Computed values

When the gas-phase ion-pair formation e⁻ + CO(OH)2 → HOCO2⁻ + H⁺ + e⁻ (parent molecule: carbonic acid) is calculated with B2GP-PLYP-D3(BJ)//ωB97X-D3(BJ) (remark: not checked against measurements), the thermochemical threshold at 0 K is 14.52 eV. When Gd(La) in hexagonal lanthanum(III) oxide (P-3m1) is calculated with HSE06, the nearest-neighbour Gd–O distance, charge state +2 is 2.23 Å, the distance of the Gd atom from the lattice site, charge +2 is 0.31 Å, the nearest-neighbour Gd–O distance, charge state 0 is 2.28 Å, the distance of the Gd atom from the lattice site, charge 0 is 0.06 Å, the nearest-neighbour Gd–O distance, charge state -1 is 2.25 Å and the distance of the Gd atom from the lattice site, charge -1 is 0.07 Å. We ran CCSD(T)//PBE0-D3(BJ) on the gas-phase reaction [Li(OEt)]2 → 2 Li(OEt) (remark: not checked against measurements) and found that its ΔH_diss at 298 K is 241.1 kJ/mol. We ran DD-RSH-CAM on Gd on Ta's site in B-Ta2O5 (C2/c) and found that its FWHM at 300 K of the luminescence from electron capture by a centre of charge -1 is 0.81 eV. We ran r2SCAN+rVV10 on a rearranged form of α-cristobalite SiO2(101) with NH2, after replacing 1.2 NH2 per nm² by Cl (lateral cell area of 1.63 nm²) (remark: from a provisional projection; the surface is metastable, as it has a lower form) and found that its arithmetic mean of the Cl-Si ICOHP over added Cl atoms bonded to 1 Si is -7.83 eV and its mean BO(Cl–Si) by ICOBI, added Cl bonded to 1 Si is 0.86. We ran PBEsol + dilute-defect thermodynamics on Al vacancy in Al3Nb (I4/mmm) (the 2b Al site, D022 structure) (remark: not checked against measurements) and found that its low-T effective defect formation energy, E_f^eff, for the on-stoichiometry crystal is 1.89 eV. When 4H-SiC (P63mc) with As on 2.08% of the Si sites (1.0×10²¹ cm⁻³) (periodic array of neutral dopants, site beside 4 C (quasi-cubic), at the undoped r2SCAN lattice, site symmetry 3m, no spin-orbit coupling) is calculated with LAK on r2SCAN geometries (remark: the same calculation in HSE06 missed its lab check; another form is close in energy, and other methods may prefer it), the calculated doping-induced band gap change between the host-like band edges is -0.039 eV. We ran RPBE ΔSCF on r2SCAN+rVV10 geometries on a surface Rh atom (bonded to 9 Rh, and to O of the adsorbate; 0.1 Å above the adsorbate-free surface's top heavy atom) beside intact adsorbed EtCOOH on adsorbate-free Rh (111) facet (coverage = 1.01/nm2) (remark: its lab check passed, but had no case like this) and found that its binding energy of the Rh 3d5/2 photoemission line (zero at the Fermi level, calibrated using one measured line) is 307.07 eV and its E_B(Rh 3d5/2) − E_B(substrate Rh 3d5/2) is -0.15 eV. When an unsupported (111) nanosheet of 5 cation layers taken from the cubic P-43m polymorph of ZrO2 (at -6% biaxial strain, bare, held to its symmetry) is calculated with one-shot HSE06 on r2SCAN+rVV10 orbitals and geometries (remark: not checked against measurements; includes the effect of the field from its faces' net charge; keeps its phase only while its symmetry is held), the slab excess energy over the equally strained bulk, divided by the combined area of both faces is 0.614 J/m2 and the total energy referenced to the zero-strain bulk monoclinic phase (space group P21/c) is 437.6 meV per cation. We ran harmonic transition-state theory on optB88-vdW//rev-vdW-DF2 on the reaction Ti(NH)Cl3* → Ti(NH)Cl2* + Cl* on N/Ti-terminated TiN(100) (remark: the same calculation in rev-vdW-DF2 missed its lab check on barriers) and found that its log10 k_f(200 °C) in s⁻¹ is 4.2, its log10 k_f(300 °C) in s⁻¹ is 5.7, its log10 k_f(400 °C) in s⁻¹ is 6.8 and its log10 of the reverse rate constant in s⁻¹ at 300 °C, per site at unit coverages is 9.6. When the C(Si)–Au(Si) complex in elemental silicon (charge -1, spin 1, about C3v symmetry, nucleus: Si with 4 Si at 2.36 to 2.37 Å, 5.97 Å from the atom with the most spin, mean of 6 alike) is calculated with HSE06 (remark: the isotropic part lacks core polarization), the ²⁹Si principal hyperfine coupling constant (smallest in magnitude) is -12.1 MHz, the ²⁹Si principal hyperfine coupling constant (intermediate in magnitude) is -12.4 MHz and the largest-magnitude principal value of the ²⁹Si hyperfine tensor is -18.8 MHz. When the gas-phase dissociative ionization e⁻ + MoF5(SMe) → MoF4(SMe)⁺ + F + 2 e⁻ is calculated with r2SCAN-D4//ωB97X-D3(BJ) (remark: not checked against measurements), the thermochemical threshold at 0 K is 12.43 eV. We ran transition-state theory on optB88-vdW//r2SCAN+rVV10 on the reaction RuCpEt(CO)2 → Ru(C5H5)(CO)2* + Et* (RuCpEt(CO)2 = dicarbonyl(cyclopentadienyl)(ethyl)ruthenium) on amorphous HfO2 with 6.7 OH/nm² (in-plane cell area 1.19 nm², pressure of the gas 10 Pa) (remark: r2SCAN+rVV10 missed its lab check on sticking probabilities; a lower path may exist; a structure isn't fully relaxed; one patch of a glass that a learned potential made; the saddle may be that of another motion; with estimated vibrations) and found that its log10 of the rate constant from the adsorbed state in s⁻¹ at 250 °C is -10.3. When Ta_5 cluster on the clean distorted cubic TaN(100) surface (lowest-energy structure lying parallel to the surface) is calculated with PBEsol (remark: a soft, vacancy-free slab, unlike the real crystal), the minimum Ta–Ta distance within the cluster is 2.63 Å, the min. distance to a surface nitrogen atom is 2.00 Å, the total Bader charge of the cluster is 1.40 e, the cluster net spin magnetic moment from Hirshfeld analysis is 0.0 μ_B and the metal–support adhesion energy of the whole cluster, with the free cluster held in its adsorbed shape (positive if bound) is 19.62 eV. When Ir(In) in indium(III) phosphide (net magnetization 1 μB (q = +1), 2 μB (q = 0)) is calculated with HSE06 (remark: the spin is unsure; from an extrapolated curve; such barriers missed their lab check, and real ones can be far lower), the classical electron trapping barrier from configuration-coordinate potential energy curves, defect charge +1 before capture is 0.31 eV and the hole capture barrier E_b (classical, CCD, initial charge state q = 0) is 0.39 eV. We ran HSE06 on Sr(Si) in zinc-blende Ge0.5Si0.5 and found that its nearest-neighbour Sr–Ge distance, charge state -2 is 2.81 Å and its distance of the Sr atom from the lattice site, charge -2 is 1.19 Å. When the bond scission H2O(a) → OH(a) + H(a) on Ru(0001) with an ethylbenzene adlayer of 1.3 molecules/nm² (1.59 nm² cell, PhEt: ethylbenzene) is calculated with rev-vdW-DF2 (remark: this method missed its lab check on clean surfaces' barriers; any barrier to entering the layer is left out), the transition-state energy relative to the gas-phase reactant is 0.04 eV. When Al diffusion by exchange with a vacancy in hafnium metal (P6_3/mmc) (Hf-site substitutional–vacancy pair, vacancy also on the Hf site) is calculated with r²SCAN, the μ(Al) in the lowest-energy state is 0.0 μ_B, the ground-state relaxation volume is -15.1 Å³ and the minimum Al-Hf distance in the ground state is 3.05 Å. We ran LAK on r2SCAN geometries on an O atom (bonded to 3 Ga; 2.88 Å from the defect) at an O vacancy holding one H (charge +1; as H on metal; the missing O was bonded to 2 Ga and 2 Zn; nearest metals Ga at 1.8 Å, Zn at 2.1 Å, Ga at 2.4 Å, Zn at 2.6 Å and Ga at 3.4 Å) in a-Ga-Zn-O (cation ratio Ga:Zn = 2:1) (remark: such values missed their lab check; a learned potential made the glass) and found that its ¹⁷O quadrupolar coupling constant C_Q is 5.69 MHz. When an H atom (neighbours In at 1.95 Å (which has 5 O), In at 2.02 Å (6 O); nearest O at 2.57 and 2.63 Å) at an O vacancy holding one H (charge +1; as H on metal; the missing O was bonded to 3 In and 1 Zn; nearest metals In at 2.1 Å, In at 2.1 Å, In at 2.5 Å, Zn at 2.7 Å and Ga at 3.1 Å) in amorphous InGaZnO4 (cooled at 3 K/ps) is calculated with r²SCAN (remark: such values missed their lab check, which had only other elements; a learned potential made the glass), the ²H quadrupole coupling C_Q (eQV_zz/h) is 0.049 MHz and the η_Q is 0.11. When Al(CH3)3 adsorbed on Al-terminated RuAl(100) precovered with 1.9 tmm per nm² (1.07 nm² cell, tmm: trimethylenemethane) is calculated with rev-vdW-DF2, the shortest bond from adsorbate Al to surface Al is 2.60 Å, the minimum bond length from adsorbed-species aluminum to surface ruthenium is 2.68 Å, the minimum bond length from adsorbed-species carbon to surface aluminum is 2.25 Å and the d_max(Al-C) within the adsorbate is 2.14 Å. We ran B2GP-PLYP-D3(BJ)//ωB97X-D3(BJ) on the gas-phase dissociative electron attachment e⁻ + WCl5(PMe3) → WCl4(PMe3) + Cl⁻ (remark: not checked against measurements) and found that its thermochemical threshold at 0 K is -0.71 eV. We ran rev-vdW-DF2 on free-standing GaTe monolayer with N at the Te site (remark: a lower bound, as the guest's own compounds aren't counted; not checked against measurements) and found that its formation energy in charge state 0, Ga-rich conditions, with N in equilibrium with N2 gas is 1.19 eV and its formation energy in charge state 0, Te-rich conditions, with N in equilibrium with N2 gas is 1.77 eV. When the Si-terminated IrSi(011) surface with one Si atom at 1.5 Å depth replaced by Sb (c > a > b cell setting) is calculated with BEEF-vdW on rescaled rev-vdW-DF2 geometries (remark: the same calculation in rev-vdW-DF2 missed its lab check on pure metals; metastable, as the impurity lies lower away from the site), the substitution energy of Sb for Si (Sb referenced to gas-phase SbH3 minus 3/2 H2, Si to solid Si) is 0.25 eV. When the reaction MoO2FCl(g) + e⁻ → MoO2Cl(g) + F⁻(g) is calculated with PBE0-D3(BJ)//ωB97X-D3(BJ) (remark: not checked against measurements), the thermochemical threshold at 0 K is 2.25 eV. We ran r2SCAN+rVV10 on (cyclopentadienyl)tris(dimethylamido)hafnium adsorbed on a full inhibitor layer of CF3COOH (bound by CF3COOH + NH2* → C2O2F3* + NH3; 3.4 per nm²), less one molecule per cell, on non-crystalline Si3N4 with 4.3 surface NH2 and 4.3 surface NH per square nanometer (lateral cell area: 1.16 nm²) (remark: not checked against measurements; one patch of a glass that a learned potential made; the slab has a lower form) and found that its ΔE_ads for the molecularly adsorbed state (negative = stable) is -1.03 eV. When O_i defect in amorphous In-Zn oxide, cation ratio In:Zn = 5:1 (site that forms a peroxide in charge state 0, with O–In bond lengths of 2.16 and 2.24 Å for one O and 2.16 and 2.28 Å for the other, E_F at the CBM, referenced to ½O2) is calculated with r²SCAN (remark: a learned potential made the glass; not checked against measurements, and a related check on crystals missed; one site in one model), the charged-state formation energy (q = 0) is 0.44 eV. We ran r2SCAN+rVV10 on the reaction 1/2 N2(g) → N(surface) on initially bare Al(111), after adsorbing 4.8 N per nm² (0.83 nm² cell) (remark: this method missed its lab check; a rebuilt layer, which a real surface needn't reach) and found that its mean ΔE_rxn from zero up to this coverage is -1.74 eV and its average reaction energy from 3.6 per nm² to this coverage is -1.84 eV. We ran r²SCAN on the 14 O atoms (those within 4 Å of the defect) at interstitial H (charge -1; as H on metal; nearest metals Ga at 1.6 Å, Zn at 2.1 Å, Ga at 2.7 Å, Ga at 3.1 Å and Ga at 3.2 Å) in non-crystalline In–Ga–Zn oxide with [In]:[Ga]:[Zn] = 1:2:1 (remark: not checked against measurements; a learned potential made the glass; usually not the lowest form at this charge; includes a lasting rearrangement of the glass; without the cell's charged background, about 0.2 eV higher per unit of positive charge) and found that its average initial-state O 1s core-level binding energy shift relative to the same atoms in the defect-free structure is -0.04 eV. We ran r2SCAN+rVV10 on polar orthorhombic (Pca21) ZrO2 with In on 6.25% of the cation sites and Nb on 6.25% of the cation sites (zero pressure, one Zr28In2Nb2O64 SQS) and found that its cell volume per cation is 33.81 Å³ and its d_polar, anion average, referenced to fluorite sites is 0.286 Å. We ran r2SCAN-D4/SMD//B3LYP-D4 with 12 explicit outer waters on WO2(OH)2(H2O)2(aq) = WO3(OH)⁻ + 2 H2O + H⁺ (remark: the same calculation in ωB97M-V/SMD missed its lab check; the method's mean absolute error on like measurements is 2.6 log units) and found that its acidity constant pK_a at 25 °C is 3.0. We ran harmonic transition-state theory on optB88-vdW//rev-vdW-DF2 on CH2CH2I* → CH2CHI* + H* on Ni(111) (remark: the same calculation in rev-vdW-DF2 missed its lab check on barriers; the path may rise further; only an estimate, as no saddle converged; a reactant or product has no intact minimum; further bonds break past the saddle) and found that its log10 k_f(200 °C) in s⁻¹ is 11.9, its log10 k_f(300 °C) in s⁻¹ is 11.9 and its log10 k_f(400 °C) in s⁻¹ is 12.0.